First-principles data

[HSE06] tetragonal Se1 Sn4 Te4 Zn1 (I4mm): formation energy = -0.26 eV/atom
[vdW-DF2] rhombohedral Se2 Sn1 Zn1 (R3m): formation energy = -0.49 eV/atom
[GGA-PBEsol] tetragonal Ge1 Rh2 Si1 Sr2 (P4mm): ρ(300 K) = 26.8 uOhm cm
[r²SCAN] cubic Ag1 Cu4 Zr1 (F-43m): DOS near EF (about ±0.2 eV) = 0.525 states/eV per atom, Drude ħω_p (rms average over x, y and z) = 4.190 eV, (ρλ)_avg over directions = 11.28 10⁻¹⁶ Ω m²
[HSE06] trigonal C2 Ge1 Sn1 V2 (P3m1): magnetic moment per atom = 0.65 Bohr magnetons per atom
[MS2] cubic Ba1 Na1 Sb1 (F-43m): cell volume per atom = 40.7 Å3/atom
[r²SCAN] rhombohedral As2 Ga5 P2 Sb1 (R3m): softest optical mode frequency at q = 0 (negative if unstable) = 40.83 cm-1
[r²SCAN] Zn7S3SeTe3 (R3m): formation energy = -0.72 eV/atom
[PET-MAD-S 1.6 (machine-learned potential)] tetragonal Ba1 Ni4 Si4 Sr3 (I4mm) (remark: without LO-TO splitting): highest phonon wavenumber at q = 0 (without LO–TO splitting) = 345 cm-1
[r²SCAN] orthorhombic Cs1 Li2 O4 Rb1 Zn2 (C222), +1% strain applied along the [001] axis (remark: without LO-TO splitting): highest phonon wavenumber at q = 0 (without LO–TO splitting) = 559 cm-1
[HSE06] CaCoAlSi2 (I-4m2): softest optical mode frequency at q = 0 (negative if unstable) = 142.1 cm-1
[PBEsol+U] Mg2CdZnTe4 (P-42m): cell volume per atom = 32.2 Å3/atom
[HSE06] monoclinic Al1 Ga1 In3 P5 (Cm): calculated min. direct gap = 1.994 eV
[HSE06] cubic Rh1 Sn2 (Fm-3m), -1% (001) biaxial strain: DOS near EF (about ±0.2 eV) = 0.307 states/eV per atom, avg. Fermi velocity vF = 9.964 10⁵ m/s, energy relative to the unstrained structure = 2.510 meV/atom, ⟨σ∥⟩ (tension positive) = -1.830 GPa
[MACE-MPA-0 (machine-learned potential)] SrGaP (P4/nmm): softest optical mode frequency at q = 0 (negative if unstable) = -40.81 cm-1
[r2SCAN+D4] orthorhombic Al1 B1 N1 P1 (Pmm2), -1% (010) biaxial strain: DOS near EF (about ±0.2 eV) = 0.143 states/eV per atom, energy relative to the unstrained structure = 1.837 meV/atom, ⟨σ∥⟩ (tension positive) = -2.552 GPa